With DFT (PBE), we obtain for NbWSe2S2 (P3m1, No. 156) (4 + 4 superlattice) (remark: doubtful: it includes the strain energy of another functional's geometry) a ΔH_f of -0.8 eV/atom.

With PBE+SOC, we obtain for an isolated sheet of MoSeTe (remark: doubtful) an ionization energy of 5.4 eV.

With PBE0@PBE, we obtain for an isolated sheet of Ge2Sb2S5 (two layers, turned 180°, S over S) a theoretical lowest direct bandgap of 1.480 eV.

Calculations on a sheet of CrPCl with rev-vdW-DF2 (remark: doubtful) yield a CBM depth below vacuum of 5.7 eV.

Calculations on FeCoPt2Pd2Ni2 (Pmmm, No. 47) (2 + 2 superlattice) with DFT (PBE) yield an electronic DOS in a window of about ±0.4 eV centered on the Fermi energy of 1.159 states/eV per atom, a spin polarisation near the Fermi level of -59.62 % and a maximum local spin moment of 3.208 μ_B.

With HSEsol, we obtain for a sheet of SnBiSbTe4 (remark: doubtful: the step to a band edge, which was taken from another method's bands, may not hold here) a theoretical lowest direct bandgap of 1.059 eV.

Calculations on AlGaPAs (Pmm2, No. 25) (3 + 3 superlattice) with DFT (PBEsol) yield a mass per unit volume of 3.912 g/cc, a mean nearest-neighbour distance of 2.394 Å, a unit cell dimension a of 3.933 Å, a b of 3.934 Å, a c-axis lattice parameter of 16.68 Å and a mean interatomic distance between gallium and its 4 nearest neighbouring atoms of 2.406 Å.

Calculations on hafnium tungsten carbide (HfWC) (P3m1, No. 156) with WC yield an electronic DOS in a window of about ±0.4 eV centered on the Fermi energy of 0.442 states/eV per atom.